tetragonal Zr5GeN8 in I-4 by WC (remark: doubtful: it includes the strain energy of another functional's geometry) => mixing energy relative to Zr3N4 and Ge3N4 in the I-43d structure 160.0 meV per atom
tetragonal ZrGe5N8 in I-4 by HSE06 (remark: doubtful: the cell and its end members may not have kept one structure) => mixing energy relative to Zr3N4 and Ge3N4 in the I-43d structure 94.64 meV per atom